Compound & Symmetry & Case & Method & Remark & Result \\
\hline
H-terminated Si(111) with one H per top-layer Si atom & - & etch step (*Si)3SiBr + Br(g) → (*Si)2SiBr2 + *Si• (Br• breaking the Si-Si back bond), cell area 1.15 nm² & rev-vdW-DF2//r²SCAN+rVV10 & not checked against measurements; without the halogen atom's spin-orbit coupling & reactant adsorption energy before reaction (negative means binding) -0.60 eV \\
a-HfO$_2$ with a surface OH coverage of 6.7 per nm² & - & reaction Hf(NMe2)4 → HfC8H24N4(H)* (in which the surface's O-H bond parts, with what it took from the surface in brackets; Hf(NMe2)4 = tetrakis(dimethylamido)hafnium) at a full inhibitor layer of hexamethyldisilazane (bound by SiMe3(NHSiMe3) + H* → SiC3H9* + SiC3H11N; 2.5 per nm²), less one molecule per cell,, supercell area of 1.19 nm² & HSE06-D3(BJ)//r²SCAN+rVV10 & not checked against measurements; a product has no bond to the surface, and might desorb; one patch of a glass that a learned potential made & energy change of reaction from isolated reactants to adsorbed products -1.16 eV \\
polar orthorhombic (Pca21) ZrO2 with Al on 3.12% of the cation sites, Ga on 3.12% of the cation sites and compensating vacancies on 1.56% of the O sites & - & stress-free, one quasi-random Zr30AlGaO63 cell, uniform polarization reversal with the polar and spacer layers swapping roles & r²SCAN & not checked against measurements & ferroelectric switching barrier 25.1 meV per formula unit; ΔE(reversed − initial), same dopant site occupancy 22.7 meV per formula unit; ½ΔP on switching, c-axis component 38.1 μC cm⁻² \\
arsenic–indium neutral-atom pair in isolation & - & zero of energy at infinitely separated atoms, lowest electronic state obtained & scalar-relativistic LDA & not checked against measurements & pair potential V(r) at r = 1.3 Å 42.60 eV; pair potential V(r) at r = 1.4 Å 26.72 eV; pair potential V(r) at r = 1.5 Å 16.42 eV; pair potential V(r) at r = 1.6 Å 9.647 eV; pair potential V(r) at r = 1.8 Å 2.266 eV; pair potential V(r) at r = 2 Å -0.747 eV \\
excess Cd atom in non-crystalline Al$_2$O$_3$ & - & net charge +2, mean of the cells & DD-PBE0 on r²SCAN geometries & not checked against measurements; a learned potential made the glass; a lower path may be missing & diffusion barrier for 10 Å of travel starting at the global-minimum site 3.36 eV \\
gaseous SiCpH & - & name: (cyclopentadienyl)hydridosilicon & ωB97M-V//ωB97X-D3(BJ) & - & Si 3p component of the MO emptied upon vertical ionization 47 %; Si 3s component of the MO emptied upon vertical ionization 30 %; H 1s component of the MO emptied upon vertical ionization 15 %; C 2p component of the MO emptied upon vertical ionization 5 %; RMS radius of the vertically ionized orbital 1.7 Å \\
amorphous InGaZnO4 of low density (4.75 g/cm³) & - & Ga atom (neighbours O at 1.85, 1.85 and 1.88 Å; H at 1.64 Å; nearest metal Ga at 3.03 Å; 1.64 Å from the defect) at an O vacancy holding two H (charge +2; as one H on metal and a hydroxyl; the missing O was bonded to 1 In, 1 Ga and 1 Zn; nearest metals Ga at 1.8 Å, In at 2.1 Å, Zn at 2.6 Å, Ga at 3.1 Å and Zn at 3.8 Å) & r²SCAN & such values missed their lab check; a learned potential made the glass & nuclear quadrupole coupling constant C_Q of ⁷¹Ga 10.9 MHz; EFG tensor asymmetry 0.55 \\
SiHCH2CHCH2* -> SiCH2CHCH2* + H* on δ-Ni2Si(100) with Ni termination, in the b < a < c setting & - & - & harmonic transition-state theory on RPBE//rev-vdW-DF2 & - & 200 °C forward rate constant, log10(k/s⁻¹) 11.8; 300 °C forward rate constant, log10(k/s⁻¹) 12.2; 400 °C forward rate constant, log10(k/s⁻¹) 12.4; log10 of the reverse rate constant in s⁻¹ at 300 °C, per site at unit coverages 10.5 \\
RhAl & Pm$\bar{3}$m, no. 221 & freestanding 1.05-nm-thick (110)-oriented thin film, 5 atomic planes, ordered array of 8 H adatoms per nm² on the upper surface, at 300 K, current flow in the [001] direction & RPBE on rescaled r²SCAN geometries & not checked against measurements & G$_{ball}$/W 7.34 G₀/nm; specific ballistic conductance G$_b$/A 0.533 ×10¹⁵ S/m²; ratio of ballistic conductance per cross-sectional area to that of the bulk 1.11; σ/σ$_{bulk}$ in the constant relaxation time approximation with τ = τ$_{bulk}$ 1.01; ballistic conductance ratio G/G$_{clean}$ (same crystallographic direction) 0.814 \\
decomposition of surface-bound H$_2$O to surface-bound OH and H on Mo(110) with 10.7 coadsorbed O atoms per nm² & - & A = 1.12 nm² & harmonic transition-state theory on r²SCAN+rVV10//rev-vdW-DF2 & the same calculation in rev-vdW-DF2 missed its lab check on clean surfaces' barriers; the layer rearranges into a lower form than its reference; the layer has a lower arrangement that the search missed; counts from the reactant's rearranged layer & 200 °C forward rate constant, log10(k/s⁻¹) 5.6; 300 °C forward rate constant, log10(k/s⁻¹) 6.8; 400 °C forward rate constant, log10(k/s⁻¹) 7.7; log10 of the reverse rate constant in s⁻¹ at 300 °C, per site at unit coverages -2.8 \\
vapor-phase conversion of Al(CH$_3$)$_2$Cl and OH into Al(CH$_2$)(CH$_3$)Cl and H$_2$O by an abstraction mechanism & - & - & PBE0-D3(BJ)//ωB97X-D3(BJ) & the same calculation in ωB97M-V missed its lab check on activation energies; the saddle lies below the separated products & enthalpic barrier at 298 K from infinitely separated reactants along the doublet reaction path -113.9 kJ mol⁻¹ \\
pristine Co(0001) & - & O atom (in MoO2; bonded to Mo) of the adsorbed product of the step MoO2Cl* → MoO2* + Cl* (earlier: MoO2Cl2 dissociates at its bond to Cl), adsorbed at a surface density of 1.19 × 10¹⁴ per cm² & PBEsol ΔSCF on r²SCAN+rVV10 geometries & its lab check passed, but had no case like this; the product may have lower forms & O 1s BE (vs. E$_F$, one-point calibration to experiment) 529.57 eV \\